Computed values

crystal	space group	system	theory	remark	result
SmKP<sub>4</sub>O<sub>12</sub>	C2/c	-	r²SCAN	-	highest phonon frequency 1353 cm-1; mean phonon frequency 506 cm-1; Debye temperature of the mean phonon frequency 972 K; widest phonon gap 100 cm-1; zero point energy 94.2 meV/atom; isochoric specific heat at 298 K 0.572 J/(g K)
K2C2O4·H2O	C2/c	-	r²SCAN	-	rms displacement at 298 K (K, a) 0.167 Å; rms displacement at 298 K (K, b) 0.149 Å; rms displacement at 298 K (K, c) 0.143 Å; rms displacement at 298 K (H, a) 0.210 Å; rms displacement at 298 K (H, b) 0.185 Å; rms displacement at 298 K (H, c) 0.182 Å
Ba2Ag(BO3)2	C2/m	at 300 K	r²SCAN	-	lattice thermal conductivity 3.0 W/(m K); isotopically pure lattice thermal conductivity 3.0 W/(m K); lattice thermal conductivity in 100 nm grains 2.3 W/(m K); lattice thermal diffusivity 1.5 mm²/s; isochoric heat capacity 2.06 MJ/(m³ K); heat capacity weighted anharmonic linewidth percent of frequency 2.7
potassium amidosulfonate	Pbcm	-	r²SCAN	without LO-TO splitting	highest zone-center phonon frequency 3479 cm⁻¹
full-Heusler TiRu<sub>2</sub>Ge	-	for T = 300 K	r²SCAN	-	median free path (heat carriers) 29 nm; median speed (heat carriers) 2.8 km/s; median lifetime (heat carriers) 11 ps
AsOF	Cc	electron transport	r2SCAN with spin–orbit coupling	-	highest power factor over relaxation time (300 K) 20 ×10¹⁰ W/(m K² s); highest power factor over relaxation time (600 K) 47 ×10¹⁰ W/(m K² s); highest power factor over relaxation time (900 K) 67 ×10¹⁰ W/(m K² s)
AlInCu<sub>2</sub>S<sub>4</sub>	I-4	-	r²SCAN	-	vibrational free energy (50 K) 40 meV/atom; vibrational free energy (100 K) 37 meV/atom; vibrational free energy (200 K) 20 meV/atom; vibrational free energy (298 K) -6 meV/atom; vibrational free energy (600 K) -128 meV/atom; vibrational free energy (1000 K) -348 meV/atom
niobium(IV) oxide	P2/c	-	r2SCAN with spin–orbit coupling	The undoped crystal's own electrons and holes change the coefficient by 10 μV/K or more up to 10²¹ per cm³ at 300 K, up to 10²¹ at 600 K and up to 10²¹ at 900 K, and the second set's often at heavier doping and lower temperature too. Those values, of which some even have their sign reversed, hang on the overlap, and on giving electrons and holes the same relaxation time. r2SCAN can close a real gap	undoped Seebeck coefficient (third, 300 K) -17 μV/K; undoped Seebeck coefficient (third, 600 K) -43 μV/K; undoped Seebeck coefficient (third, 900 K) -61 μV/K
delafossite NbCuN<sub>2</sub>	-	-	r²SCAN	-	strongest infrared line 169 cm-1; strongest infrared line's intensity 6739 km/mol; total infrared intensity 9774 km/mol; highest polar longitudinal frequency 685 cm-1
Cu<sub>2</sub>SiTe<sub>2</sub>Se	Cmc2<sub>1</sub>	-	r²SCAN	-	mean phonon frequency (Cu) 125 cm-1; mean phonon frequency (Si) 303 cm-1; mean phonon frequency (Te) 119 cm-1; mean phonon frequency (Se) 147 cm-1
Sn<sub>2</sub>Na<sub>3</sub>ClF<sub>6</sub>	R-3c	-	r²SCAN	-	formation energy -2.57 eV per atom
SnIn<sub>2</sub>ZnSb<sub>4</sub>	I-42m	for T = 300 K	r2SCAN+rVV10	-	lattice thermal conductivity within one 100 nm grain (a) 4.5 W/(m K); lattice thermal conductivity within one 100 nm grain (b) 4.5 W/(m K); lattice thermal conductivity within one 100 nm grain (c) 4.1 W/(m K)
wurtzite gallium(III) phosphide	P6<sub>3</sub>mc	-	r²SCAN	-	vibrational free energy (50 K) 46 meV/atom; vibrational free energy (100 K) 44 meV/atom; vibrational free energy (200 K) 31 meV/atom; vibrational free energy (298 K) 9 meV/atom; vibrational free energy (600 K) -99 meV/atom; vibrational free energy (1000 K) -300 meV/atom
h-tungstic oxide	P6/mmm	-	r2SCAN with spin–orbit coupling	The undoped crystal's own electrons and holes change the coefficient by 10 μV/K or more up to 10¹⁸ per cm³ at 600 K and up to 10¹⁹ at 900 K, and the second set's often at heavier doping and lower temperature too. Those values, of which some even have their sign reversed, hang on the gap, and on giving electrons and holes the same relaxation time. r2SCAN usually makes a gap too narrow. HSE06 gives these bands a gap of 1.68 eV	undoped Seebeck coefficient (a, 600 K) -588 μV/K; undoped Seebeck coefficient (a, 900 K) -411 μV/K; undoped Seebeck coefficient (c, 600 K) -604 μV/K; undoped Seebeck coefficient (c, 900 K) -416 μV/K
Au<sub>2</sub>BaGeSe<sub>2</sub>S<sub>2</sub>	C2	-	r2SCAN and r2SCAN+rVV10	-	electronic permittivity 6.77; ionic permittivity 5.67; refractive index 2.60; birefringence 0.323; reflectance below the gap 0.198; electronic polarisability 32.8 Å³ per formula unit
SnP<sub>2</sub>Se<sub>3</sub>S<sub>3</sub>	R3	for T = 300 K	r2SCAN+rVV10	-	lattice thermal conductivity 3.3 W/(m K); isotopically pure lattice thermal conductivity 3.4 W/(m K); lattice thermal conductivity in 100 nm grains 1.9 W/(m K); lattice thermal diffusivity 2.2 mm²/s; isochoric heat capacity 1.49 MJ/(m³ K); heat capacity weighted anharmonic linewidth percent of frequency 1.4